Calculations on SrLuIO6 (space group P-31c, No. 163) with HSE yield a computed direct gap Eg^dir of 4.63 eV, a computed Eg (with SOC) of 4.45 eV and a computed direct gap Eg,dir with spin-orbit coupling included of 4.61 eV.
Calculations on CrF5 (space group Pbcm, No. 57) with HSE yield a computed direct gap Eg^dir of 3.13 eV.
With HSE, we obtain for Ba2ZrSe4 (space group I4/mmm, No. 139) a computed direct gap Eg^dir of 1.09 eV and a computed Eg (with SOC) of 0.88 eV.
Calculations on Ag2O (space group Cmcm) with r²SCAN yield a computed direct gap Eg^dir of 1.25 eV. Experimentally, Ag2O (Pn-3m) has a band gap of 1.2 eV.
With HSE, we obtain for Ba2YbAg5S6 (space group C2/m) a computed direct gap Eg^dir of 0.95 eV.
Calculations on C12H10Cl3P (space group C2/c, No. 15) with r2SCAN+rVV10 yield a computed direct gap Eg^dir of 3.82 eV.
Calculations on LaLuCu2O2S2 (space group P4mm) with HSE yield a computed direct gap Eg^dir of 2.43 eV and a computed Eg (with SOC) of 2.43 eV.
Calculations on TlTaBr6 (space group C2/c, No. 15) with r2SCAN+rVV10 yield a computed direct gap Eg^dir of 1.98 eV and a computed Eg (with SOC) of 1.87 eV.
Calculations on TlNi(BO3)2 (space group R-3, No. 148) with r2SCAN+U yield a computed direct gap Eg^dir of 0.51 eV and a computed Eg (with SOC) of 0.32 eV.
Calculations on RbAsS3 (space group P2_1, No. 4) with HSE yield a computed direct gap Eg^dir of 2.74 eV and a computed Eg (with SOC) of 2.70 eV.
With HSE, we obtain for C12H6N4O2S2 (space group P2_1/c, No. 14) a computed direct gap Eg^dir of 2.76 eV and a computed Eg (with SOC) of 2.76 eV.
With r²SCAN, we obtain for Rb3Co2H9 (space group P6_3/mmc, No. 194) a computed direct gap Eg^dir of 1.92 eV.